First-principles data

| compound | system | theory | result |
|---|---|---|---|
| reactant complex of the gas-phase protolysis Ru(EtCp)(dmpd) + HCOOH → Ru(HCOO)(dmpd) + EtCpH | singlet; EtCpH: 1-ethylcyclopentadiene, dmpd: 2,4-dimethylpentadienyl | ωB97X-D3(BJ) | Ru-C internuclear distance for the bond broken in going from reactants to products 2.17 Å; Mayer bond order of the Ru–C bond broken in the reaction 2.28; H-O internuclear distance for the bond broken in going from reactants to products 0.99 Å; Mayer bond order of the H–O bond broken in the reaction 0.86; r_Ru–O (bond formed during the reaction) 3.51 Å; Mayer bond order (MBO) of the Ru–O bond created during the reaction 0.00 |
| gas-phase ligand exchange Ru(CH3)Cp(CO)2 + Al(CH3)3 → Ru(CH3)2(CO)2 + Al(CH3)2Cp | - | ωB97X-D3(BJ) | length of the first reactant's ruthenium–carbon bond undergoing reaction 2.25 Å; Mayer bond index for the Ru-C bond that reacts in the first reactant 1.84; atomic charge of Ru in the first reactant from Hirshfeld population analysis 0.33 e; Al–C interatomic distance for the bond undergoing reaction in the second reactant 1.96 Å; Al-C Mayer BO (reacting bond, reactant 2) 1.05; Hirshfeld charge of the aluminum atom in the second reactant 0.59 e |